Simulation summary

Formula  System  Method  Result
polar orthorhombic Hf0.5Zr0.5O2 (space group 29) with a cation-site Ce fraction of 6.25%  clamped to the polar phase's (111) plane at -1% biaxial strain, in its own lowest orientation, one quasi-random Hf15Zr15Ce2O64 cell  r2SCAN+rVV10  average AIM (Bader) charge of Ce 2.41 e; average AIM (Bader) charge of Hf 2.73 e; average AIM (Bader) charge of Zr 2.69 e; average AIM (Bader) charge of O -1.34 e
polar orthorhombic (Pca21) HfO2 with Ce on 12.5% of the cation sites  (111) film at 0% biaxial strain, one quasi-random Hf28Ce4O64 cell  r2SCAN+rVV10  average AIM (Bader) charge of Ce 2.41 e; average AIM (Bader) charge of Hf 2.73 e; average AIM (Bader) charge of O -1.35 e
orthorhombic Pca2₁ ZrO2 with Ce on 12.5% of cation sites, the dopants ordered in consecutive neighbouring cation planes perpendicular to the polar phase's a axis  stress-free, Zr28Ce4O64 cell  r2SCAN+rVV10  average AIM (Bader) charge of Ce 2.41 e; average AIM (Bader) charge of Zr 2.69 e; average AIM (Bader) charge of O -1.33 e
Ce-doped monoclinic Hf0.5Zr0.5O2 (P21/c) with 12.5% of cation sites substituted  stress-free, one quasi-random Hf14Zr14Ce4O64 cell  r2SCAN+rVV10  average AIM (Bader) charge of Ce 2.41 e; average AIM (Bader) charge of Hf 2.72 e; average AIM (Bader) charge of Zr 2.68 e; average AIM (Bader) charge of O -1.33 e
polar orthorhombic ZrO2 (space group 29) with a cation-site Ce fraction of 6.25%  (001) film at 0% biaxial strain, one quasi-random Zr30Ce2O64 cell  r2SCAN+rVV10  average AIM (Bader) charge of Ce 2.41 e; average AIM (Bader) charge of Zr 2.69 e; average AIM (Bader) charge of O -1.34 e
Ce:HfO2 in the antipolar Pbca phase, 6.25 cation% Ce  clamped to the polar phase's (111) plane at -3% biaxial strain, in its own lowest orientation, one quasi-random Hf30Ce2O64 cell  r2SCAN+rVV10  average AIM (Bader) charge of Ce 2.40 e; average AIM (Bader) charge of Hf 2.72 e; average AIM (Bader) charge of O -1.35 e
tetragonal polymorph of ZrO2 (P42/nmc) with cerium replacing 3.12% of the host cations  stress-free, one quasi-random Zr31CeO64 cell  r2SCAN+rVV10  average AIM (Bader) charge of Ce 2.42 e; average AIM (Bader) charge of Zr 2.70 e; average AIM (Bader) charge of O -1.34 e
Ce-doped monoclinic HfO2 (P21/c) with 9.38% of cation sites substituted  stress-free, one quasi-random Hf29Ce3O64 cell  r2SCAN+rVV10  average AIM (Bader) charge of Ce 2.41 e; average AIM (Bader) charge of Hf 2.72 e; average AIM (Bader) charge of O -1.35 e
antipolar orthorhombic (Pbca) HfO2 with Ce on 25% of the cation sites  stress-free, one quasi-random Hf24Ce8O64 cell  r2SCAN+rVV10  average AIM (Bader) charge of Ce 2.41 e; average AIM (Bader) charge of Hf 2.73 e; average AIM (Bader) charge of O -1.32 e
polar orthorhombic Hf0.5Zr0.5O2 (space group 29) with a cation-site Ce fraction of 6.25%  stress-free, one quasi-random Hf15Zr15Ce2O64 cell  r2SCAN+rVV10  average AIM (Bader) charge of Ce 2.41 e; average AIM (Bader) charge of Hf 2.73 e; average AIM (Bader) charge of Zr 2.69 e; average AIM (Bader) charge of O -1.35 e